Calculations on rhombohedral CsK4CuBi2 in No. 166 with PBEsol+D3(BJ) yield a mixing energy relative to Cs5CuBi2 and K5CuBi2 in the R-3m structure of -9.348 meV/atom.